Calculated properties

Formula  Space group  System  Method  Remark  Result
gas-phase silylation MnCp2 + SiH4 → Mn(SiH3)Cp + CpH  -  -  PW6B95-D3(BJ)//ωB97X-D3(BJ)  not checked against measurements; a ground state's spin is unsure  reaction enthalpy ΔHr (298 K) 103.2 kJ/mol
hydroxylated bixbyite In2O3(111), with 3.4 bridging OH per nm²  -  reaction O-SnMe(NMe2)2* + H2O → O-SnMe(NMe2)(OH)* + HNMe2 (co-reactant's ligand exchange; following O-H* + SnMe(NMe2)3 → O-SnMe(NMe2)2* + HNMe2; the grafted Sn is bonded to one O of the surface), 1.78 nm² cell  transition-state theory on ωB97M-V//r2SCAN+rVV10  r2SCAN+rVV10 missed its lab check on barriers; the barrier may be largely the molecule's release from another site  log₁₀ of the rate of crossing the barrier from the gas, per free site, in s⁻¹, at p = 1 Torr and T = 100 °C 3.0; log₁₀ of the rate of crossing the barrier from the gas, per free site, in s⁻¹, at p = 1 Torr and T = 200 °C 2.6; log₁₀ of the rate of crossing the barrier from the gas, per free site, in s⁻¹, at p = 1 Torr and T = 300 °C 2.4; log₁₀ of the rate of crossing the barrier from the gas, per free site, in s⁻¹, at p = 1 Torr and T = 400 °C 2.2; log10 k_ads→TS (k in s⁻¹) at 100 °C 4.0; log10 k_ads→TS (k in s⁻¹) at 200 °C 5.9
amorphous InGaZnO_x (In/Ga/Zn molar ratio 2/1/2)  -  O atom (neighbours Ga at 1.81 Å (which has 4 O), Zn at 2.06 Å (3 O), In at 2.44 Å (6 O), In at 2.44 Å (6 O); 3.13 Å from the defect) at an O vacancy with one H 2.1 Å away (charge -1; as H on metal; the missing O was bonded to 3 In and 1 Zn; the metals nearest to the vacant site are Zn at 1.7 Å, In at 1.7 Å, In at 2.1 Å, In at 2.6 Å and Zn at 3.6 Å)  r2SCAN ΔSCF  not checked against measurements; a learned potential made the glass; it may ionize in a larger cell; metals trap two of the electrons, and in HSE06 such forms are almost never as stable as charge +1; without the cell's charged background, about 0.2 eV higher per unit of positive charge  O 1s chemical shift in binding energy, referenced to the average of all O sites in the defect-free film 0.11 eV
cubic Y2O3  Ia-3  Hf on Y's site next to N on O's site, charge +1, spin 1/2, on the Y site with 6 O at a mean 2.28 Å, about C1 symmetry, nucleus: O with 1 Hf at 2.11 Å and 3 Y at 2.36 to 2.38 Å, 2.77 Å from the atom with the most spin  PBEsol on HSE06 geometries  -  ¹⁷O isotropic hyperfine coupling constant -16.4 MHz; ¹⁷O anisotropic hfi parameter (A∥ − a)/2 -11.4 MHz; ¹⁷O nuclear quadrupole coupling e²Qq/h 1.07 MHz; local spin population from Voronoi analysis 0.072 electrons
zinc-blende SiGe  F-43m  W on Si's site, an ordered alloy, in its lowest form at each charge  HSE  not checked against measurements  isotropic elastic dipole in charge state 0 (positive for lattice expansion) 3.9 eV
exchange reaction AlH2Cl(g) + SiH4(g) → AlH3(g) + SiH3Cl(g)  -  -  r2SCAN-D4//ωB97X-D3(BJ)  not checked against measurements; the saddle lies below the separated products  activation enthalpy at 298 K relative to the separated reactants on the singlet surface 67.0 kJ/mol
monoclinic Ga2O3  -  (Si_Ga + Ca_Ga) complex, charge +1, spin 1/2, on the Ga site with 4 O at a mean 1.84 Å and the Ga site with 6 O at a mean 2.00 Å, about C1 symmetry, nucleus: Ga with 4 O at 1.81 to 1.91 Å, 1.91 Å from the atom with the most spin  DD-PBE0 on HSE06 geometries  the isotropic part lacks core polarization  ⁶⁹Ga isotropic hyperfine coupling -73.6 MHz; b(⁶⁹Ga) (axial hf term, A∥ = a + 2b) 1.90 MHz
α-cristobalite SiO2(101) with 4.9 NH2 per nm²  -  etch step (*O)3Si(NH2) + HCl(g) → (*O)2SiCl(NH2) + *OH (HCl breaking the Si-O back bond), 1.63 nm² cell  RPBE//r2SCAN+rVV10  not checked against measurements; a proton is already shared or passed in the adsorbed state; the surface is metastable, as it has a lower form  E_ads of the reactant (negative if bound) -0.35 eV
amorphous In-Ga-Zn oxide (In:Ga:Zn = 2:1:3)  -  H atom (of a hydroxyl; nearest O at 1.011 and 1.63 Å; its O has Ga at 1.95 Å (which has 5 O), In at 2.15 Å (6 O)) at interstitial H (charge -1; as a hydroxyl; nearest metals Ga at 2.3 Å, In at 2.7 Å, Zn at 2.7 Å, In at 2.9 Å and In at 3.0 Å)  r²SCAN  such values missed their lab check, which had only other elements; a learned potential made the glass; the structure isn't a minimum in HSE06; it may ionize in a larger cell; metals trap two of the electrons, and in HSE06 such forms are almost never as stable as charge +1  ²H NMR quadrupolar coupling parameter C_Q 0.168 MHz; quadrupolar asymmetry parameter ηQ 0.12
reaction Ir(EtCp)(chd)* → Ir(cyclo[CH2CHCHCHCHCH])(EtCp)* + H* on Ir(211) precovered with 7.7 NH per nm²  -  1.82 nm² cell, chd: 1,3-cyclohexadiene  harmonic transition-state theory on optB88-vdW//rev-vdW-DF2  the same calculation in rev-vdW-DF2 missed its lab check on clean surfaces' barriers; an adsorbate's ring lies on the surface, and has nearly left its metal; may be too fast, as any rise to the separated fragments isn't counted  log10 of the forward rate coefficient in s⁻¹ at 200 °C 4.9; log10 of the forward rate coefficient in s⁻¹ at 300 °C 6.2; log10 of the forward rate coefficient in s⁻¹ at 400 °C 7.2
AlIr  Pm-3m  point defect Br_i, most stable site, Br next to 2 Al and 4 Ir  r²SCAN  the real crystal is probably full of vacancies, unlike this ideal one  QTAIM atomic charge q(Br) -0.74 e; Br Bader volume 15.6 Å^3
amorphous indium gallium oxide with an atomic In:Ga ratio of 1:2  -  Ga atom (neighbours O at 1.87, 1.88, 1.91 and 1.98 Å; H at 1.80 Å; nearest metal In at 3.05 Å; 1.8 Å from the defect) at interstitial H (charge -1; as H on metal; nearest metals Ga at 1.8 Å, In at 2.1 Å, In at 2.4 Å, In at 3.3 Å and Ga at 3.5 Å)  r2SCAN ΔSCF  not checked against measurements; a learned potential made the glass; usually not the lowest form at this charge; includes a lasting rearrangement of the glass; without the cell's charged background, about 0.2 eV higher per unit of positive charge  Ga 2p chemical shift in binding energy, referenced to the average of all Ga sites in the defect-free film -0.44 eV
gaseous Y(SH)2  -  name: bis(sulfanyl)yttrium  G0W0@ωB97X-D3(BJ)//ωB97X-D3(BJ)  not checked against measurements  binding energy of occupied level 7 counted down from the HOMO, degenerate levels counted once 21.5 eV; binding energy of occupied level 8 counted down from the HOMO, degenerate levels counted once 33.1 eV; binding energy of occupied level 9 counted down from the HOMO, degenerate levels counted once 33.5 eV
InAs  F-43m  in shear on (111) along [1-10], other stresses relaxed  r²SCAN  -  bond distance r_In–As (bond with the largest elongation, shear strain 0%) 2.646 Å; bond distance r_In–As (bond with the largest elongation, shear strain 1.4%) 2.646 Å; bond distance r_In–As (bond with the largest elongation, shear strain 3.5%) 2.647 Å; bond distance r_In–As (bond with the largest elongation, shear strain 7%) 2.650 Å; bond distance r_In–As (bond with the largest elongation, shear strain 10.5%) 2.655 Å; bond distance r_In–As (bond with the largest elongation, shear strain 14%) 2.663 Å
the first transition state in the aqueous cleavage of the Si-O bond of Si(CH3)(OH)2-OSi(OH)3 (a cluster model of a low-k organosilicate) by HF2⁻ with NH4⁺  -  3 further explicit waters, etchant at 1 mol/L, its parts already together, associative path; at this point: Si-F forms and 2 H transfers  ωB97M-V/SMD//B3LYP-D4  -  Si-O WBO (bond to leaving group) 0.70; intrinsic atomic orbital (IAO) charge on the Si center 1.81 e; leaving O atom charge (IAO) -1.01 e; Wiberg index for the partially formed Si-F bond 0.23
wurtzite ZnO:Sc with 12.5% cation-site substitution and 6.25% of cation sites vacant for charge compensation  -  stress-free, one quasi-random Zn39Sc6O48 cell  DFT-LDA  the same calculation in r2SCAN+rVV10 missed its lab check  εxx^∞ (x ⊥ c) 4.45; optical dielectric constant along the c-axis 4.53
InGaZnO4 glass  -  reaction Zn-O + H2 → Zn-H + H-O of one molecule with one Zn-O bond, at one 2.05 Å bond picked as typical, with the attacked Zn bonded to 5 O, and the leaving O to 2 In and 2 Zn at angles of 94°, 101° and 118° to the bond, at the transition state  r2SCAN+rVV10  a learned potential made the glass; reducing the cations instead may be far more favourable  distance between the attacked Zn and the leaving O 2.83 Å; Zn···H separation of the attacked centre and the guest molecule's attacking atom 1.74 Å; r(attacking H···transferred H) 0.83 Å; O(leaving)–H(transferred) distance 1.48 Å
ZnMgO2  Pmc21  point defect Li_Zn, an ordered alloy  r²SCAN  -  QTAIM charge of the Li atom with the defect in the -1 charge state 0.89 e
bare Si(001)-(2×1) surface, biaxial strain +1.5%  -  neutral S atom on Si's site, 2.44 nm² cell  rev-vdW-DF2//r2SCAN+rVV10  r2SCAN+rVV10 missed its lab check; includes a rearrangement of the surface; its electronic state is in doubt; may include the trapping of the dopant's carrier; the reference's carrier lies at the surface, so it depends on that one's depth  segregation energy from the ninth to the second atomic layer, negative if favourable -1.07 eV; ΔE(9→3) between dimer rows, negative when favorable -0.15 eV; E_seg, 9th → 4th layer, under a dimer row (negative if favorable) -1.54 eV
C on O's site near the interface of amorphous SiO2 on amorphous InGaZnO4  -  1.7 Å into the amorphous InGaZnO4 from interface 1  HSE  one site in one model; one charge is only metastable; the glass itself may hold the carrier; includes a wider rearrangement of the stack; an unsure charge correction; its depth differs with its charge; this method missed its lab check  (+6/+4) charge transition level above the a-InGaZnO4 VBM 2.69 eV
θ-Al2O3  -  (V_Al + Hf_Al) complex, charge +1, spin 3/2, on the Al site with 4 O at a mean 1.77 Å and the Al site with 4 O at a mean 1.77 Å, about Cs symmetry, nucleus: Al with 6 O at 1.87 to 2.00 Å, 1.89 Å from the atom with the most spin, mean of 2 alike  DD-PBE0 on HSE06 geometries  the ground state is unsure  ²⁷Al quadrupolar coupling constant 3.14 MHz; local spin population from Voronoi analysis -0.005 electrons
Ni(CH2CHCH) on the Ni-terminated (100) surface of δ-Ni2Si (axes b < a < c) bearing 8.6 SiCl species per nm²  -  1.05 nm² cell  optB88-vdW//rev-vdW-DF2  the same calculation in rev-vdW-DF2 missed its lab check on clean surfaces; the layer rearranges into a higher form than its reference, and a lower one may exist; the layer has a lower arrangement that the search missed  energy of formation from Ni(s), CH4(g) and H2(g) 4.14 eV; shift in adsorption energy vs. the clean surface (positive if weaker) 1.26 eV
substitutional Ru at the Ti site 0.4 Å below the Si/Ti-terminated TiSi(210) surface  -  axes b < c < a  RPBE on rescaled rev-vdW-DF2 geometries  the same calculation in rev-vdW-DF2 missed its lab check on pure metals  E_f(Ru_Ti) with respect to solid Ru and Ti 0.24 eV; energy of the impurity at this site relative to the same kind of site 5.1 Å deep (negative means more stable here) -1.01 eV
SiO2 film on (11-20)-oriented 4H-SiC  -  C atom (bonded to 3 Si at 1.78 to 1.79 Å; 2.1 Å from the defect's centre; 3.5 Å into the 4H-SiC from the interface) at a Si vacancy (charge -3; spin moment 1 μB; 5.3 Å into the 4H-SiC from the interface) in a stack  PBEsol ΔSCF on HSE06 geometries  atoms' shifts narrowly missed their lab check; one small model of the interface; the mean of any spin-split line  C 1s BE shift (reference: mean peak position inside defect-free 4H-SiC) -2.74 eV